bare MgO(100) modified by 2:1 F-for-O replacement (0.7/nm²), recoil ejection of MgF from the surface, kick along the outward normal to the group MgF as a whole with ligands that it shared with its neighbours, which has 4 Mg-O, 1 Mg-F and 1 F-Mg bonds to the surface and whose Mg lies 1.41 Å below the highest atom, 1.41 nm² cell at 0 K
functional: r²SCAN molecular dynamics
remark: not checked against measurements
estimated kinetic energy of outward center-of-mass motion of escaped MgF for a recoil of 11.98 eV: 0.59 eV
estimated kinetic energy of outward center-of-mass motion of escaped MgF for a recoil of 13.12 eV: 1.83 eV